| Formula | Symmetry | System | Functional | Result |
|---|---|---|---|---|
| Co1 Cu1 In2 | Imm2 | - | PBEsol | lowest q = 0 optical phonon frequency ν_opt (minus sign if imaginary) 82.22 1/cm |
| La1 Pd4 Zn1 | Cmmm | biaxial ε∥ = -1.5%, (100) plane | PBEsol | lowest q = 0 optical phonon frequency ν_opt (minus sign if imaginary) 58.45 1/cm |
| Hg1 S4 Se1 Zn4 | R3m | - | PBEsol | lowest q = 0 optical phonon frequency ν_opt (minus sign if imaginary) 20.96 1/cm |
| InAl2NAs2 | Imm2 | - | PET-OMat-S (machine-learned potential) | lowest q = 0 optical phonon frequency ν_opt (minus sign if imaginary) 96.03 1/cm |
| Cd2 Hg1 S1 Te2 | Cm | - | r2SCAN | lowest q = 0 optical phonon frequency ν_opt (minus sign if imaginary) 25.73 1/cm; average lattice thermal conductivity at 300 K 1.323 W/m·K; κl,avg (300 K, no isotope scattering) 1.329 W/m·K |
| Cd1 Se1 Te2 Zn2 | P2 | uniaxially strained by +2.4% along [010], zero transverse strain | PBEsol | lowest q = 0 optical phonon frequency ν_opt (minus sign if imaginary) 25.54 1/cm |
| α-arsenic tritelluride | - | biaxial ε∥ = -2%, (001) plane | r²SCAN+D3(BJ) | lowest q = 0 optical phonon frequency ν_opt (minus sign if imaginary) 37.28 1/cm |
| AlGaS5 | I-4 | - | PBEsol | lowest q = 0 optical phonon frequency ν_opt (minus sign if imaginary) 113.5 1/cm; average high-frequency dielectric constant 8.773; static refractive index n(0) averaged over directions 2.962; signed birefringence (nε − nω) -0.665 |
| C3 Nb1 Ta4 W1 | P3m1 | - | MACE-MPA-0 (machine-learned potential) | lowest q = 0 optical phonon frequency ν_opt (minus sign if imaginary) 44.51 1/cm |
| Ag2 Cl3 K1 | Immm | - | r2SCAN | lowest q = 0 optical phonon frequency ν_opt (minus sign if imaginary) 14.64 1/cm; average high-frequency dielectric constant 3.365; static refractive index n(0) averaged over directions 1.835 |
| Bi3 S3 Sb1 Te3 | Pm | uniaxially strained by -2.4% along [010], zero transverse strain | SevenNet-0+D3(BJ) (machine-learned potential) | lowest q = 0 optical phonon frequency ν_opt (minus sign if imaginary) 26.36 1/cm |
| Ca2 Se1 Te3 Zn2 | Cm | - | PBEsol | lowest q = 0 optical phonon frequency ν_opt (minus sign if imaginary) 34.78 1/cm |
| Ag1 Pd1 Sc1 | Cmcm | +4.5% shear, axes [010] and [100] | PBEsol | lowest q = 0 optical phonon frequency ν_opt (minus sign if imaginary) 59.22 1/cm |
| Cu4 Mg1 Sn1 | F-43m | biaxial ε∥ = +1%, (001) plane | PBEsol | lowest q = 0 optical phonon frequency ν_opt (minus sign if imaginary) 71.20 1/cm |
| barium zincate (BaZnO2) | Cmcm | biaxial ε∥ = +2%, (010) plane | r²SCAN+D3(BJ)-ATM | lowest q = 0 optical phonon frequency ν_opt (minus sign if imaginary) 78.07 1/cm; average high-frequency dielectric constant 4.124; static refractive index n(0) averaged over directions 2.031 |
| Co1 Mo3 | Pm-3n | using the Mo3Al cell parameters | PBEsol | lowest q = 0 optical phonon frequency ν_opt (minus sign if imaginary) 99.53 1/cm |